Q: What does r2SCAN on r2SCAN+rVV10 geometries give for a Si atom (in Cl3Si; bonded to 3 Cl, and to C of the surface) of reacted SiCl4 (split into Cl3Si (on C and Si) and Cl (on Si)) on clean 4H-SiC (11-20) (0.93 nm⁻² coverage) (remark: other products may be lower; less sure, as electrons probably drifted into a level that the hole pulls down)?
A: The Bader charge of Si with the core hole (hole charge included) is 2.01 e and the adsorbate Bader electron gain in the core-hole state (overstates charge transfer) is 0.83.

Task: estimate the r2SCAN on r2SCAN+rVV10 geometries result for a surface Si atom (bonded to 3 Si, and to Si of the adsorbate; level with the adsorbate-free surface's top heavy atom) beside reacted SiH2 (turned into SiH3 (with H from the slab, on Si)) on hydrogen-passivated Si(111) surface with one H per outermost Si atom (0.87 nm⁻² coverage) (remark: other products may be lower).
Answer: ground-state QTAIM charge of Si -0.11 e and Bader charge of Si with the core hole (hole charge included) -1.58 e